Computed values

formula & space group & case & method & remark & result \\
\hline
kesterite copper zinc silicon sulfide & - & - & DFT-r2SCAN & - & c$_{33}$ 119.4 GPa; c$_{44}$ 51.92 GPa; VRH Poisson's ratio 0.307; isotropic aggregate V$_{P}$ 5.844 km/s; polycrystalline shear wave velocity 3.082 km/s; Debye temperature from elastic constants 391.4 K \\
Cs$_{2}$YScS$_{4}$ & No. 164 & - & DFT-HSE06 & - & c$_{33}$ 95.08 GPa; c$_{44}$ 24.78 GPa; VRH Poisson's ratio 0.250; isotropic aggregate V$_{P}$ 4.563 km/s; polycrystalline shear wave velocity 2.633 km/s; Debye temperature from elastic constants 288.8 K \\
Co$_{4}$ZnIn$_{3}$ & No. 123 & - & DFT-r2SCAN & - & c$_{33}$ 231.8 GPa; c$_{44}$ 99.61 GPa; VRH Poisson's ratio 0.293; isotropic aggregate V$_{P}$ 5.207 km/s; polycrystalline shear wave velocity 2.817 km/s; Debye temperature from elastic constants 389.7 K \\
BaTa$_{7}$O$_{9}$ & No. 123 & - & HSEsol & - & c$_{33}$ 432.9 GPa; c$_{44}$ 127.2 GPa; VRH Poisson's ratio 0.239; isotropic aggregate V$_{P}$ 6.203 km/s; polycrystalline shear wave velocity 3.633 km/s; Debye temperature from elastic constants 516.9 K \\
RhPd$_{3}$Cu$_{4}$ & No. 139 & - & DFT-r2SCAN & - & c$_{33}$ 190.3 GPa; c$_{44}$ 93.82 GPa; VRH Poisson's ratio 0.415; isotropic aggregate V$_{P}$ 4.572 km/s; polycrystalline shear wave velocity 1.739 km/s; Debye temperature from elastic constants 249.0 K \\
MnRhPd$_{6}$ & No. 123 & - & DFT-r2SCAN & doubtful & c$_{33}$ 219.1 GPa; c$_{44}$ 90.83 GPa; highest Γ-point phonon frequency of the simulation cell 234.9 cm⁻¹; largest local magnetic moment (spin contribution) 4.299 Bohr magnetons; VRH Poisson's ratio 0.349; isotropic aggregate V$_{P}$ 4.811 km/s \\
SrCuSeF & No. 129 & - & DFT-r2SCAN & - & c$_{33}$ 87.07 GPa; c$_{44}$ 11.86 GPa; VRH Poisson's ratio 0.358; isotropic aggregate V$_{P}$ 4.096 km/s; polycrystalline shear wave velocity 1.924 km/s; Debye temperature from elastic constants 245.2 K \\
ordered Mg$_{0.5}$Cd$_{0.5}$Se & No. 122 & - & SOGGA & - & c$_{33}$ 62.68 GPa; c$_{44}$ 21.08 GPa; VRH Poisson's ratio 0.370; isotropic aggregate V$_{P}$ 3.921 km/s; polycrystalline shear wave velocity 1.780 km/s; Debye temperature from elastic constants 199.4 K \\
1T-Lu$_{2}$CCl$_{2}$ & - & - & rVV10 & - & c$_{33}$ 50.46 GPa; c$_{44}$ 9.61 GPa; VRH Poisson's ratio 0.260 \\
LiVPt2 & #123 & - & DFT-PBEsol & doubtful & c$_{33}$ 116.8 GPa; VRH Poisson's ratio 0.226; isotropic aggregate V$_{P}$ 4.179 km/s \\
Sc$_{2}$NbMo$_{3}$ & No. 166 & - & DFT-HSE06 & - & c$_{33}$ 235.3 GPa; c$_{44}$ 32.11 GPa; VRH Poisson's ratio 0.384; isotropic aggregate V$_{P}$ 5.500 km/s; polycrystalline shear wave velocity 2.390 km/s; Debye temperature from elastic constants 304.1 K \\
ZrW2 & P63/mmc & on the lattice of TiW2 & DFT-HSE06 & - & c$_{33}$ 455.3 GPa; c$_{44}$ 92.41 GPa; VRH Poisson's ratio 0.336; isotropic aggregate V$_{P}$ 5.522 km/s; polycrystalline shear wave velocity 2.746 km/s; Debye temperature from elastic constants 356.5 K \\
Sc$_{2}$V$_{3}$Rh & No. 166 & - & DFT-r2SCAN & - & c$_{33}$ 195.2 GPa; c$_{44}$ 38.65 GPa; VRH Poisson's ratio 0.426; isotropic aggregate V$_{P}$ 5.400 km/s; polycrystalline shear wave velocity 1.944 km/s; Debye temperature from elastic constants 259.0 K \\
YCrRh$_{6}$ & No. 123 & - & DFT (LDA) & - & c$_{33}$ 350.1 GPa; c$_{44}$ 136.6 GPa; VRH Poisson's ratio 0.281; isotropic aggregate V$_{P}$ 6.014 km/s; polycrystalline shear wave velocity 3.321 km/s; Debye temperature from elastic constants 456.5 K \\
GeBi$_{2}$Sb$_{2}$S$_{7}$ & No. 164 & - & rVV10 & - & c$_{33}$ 46.77 GPa; c$_{44}$ 22.64 GPa; VRH Poisson's ratio 0.249 \\
WPt$_{4}$Ag$_{3}$ & No. 139 & - & DFT-r2SCAN & - & c$_{33}$ 240.1 GPa; c$_{44}$ 79.53 GPa; VRH Poisson's ratio 0.338; isotropic aggregate V$_{P}$ 4.062 km/s; polycrystalline shear wave velocity 2.010 km/s; Debye temperature from elastic constants 266.6 K \\